We ran r²SCAN on He bound to the W vacancy in WN (space group No. 221) (He in 4-fold N coordination) and found that its closest He-N contact is 2.15 Å and its d(He–V_W) with the vacancy at the nearest ideal W site is 0.00 Å.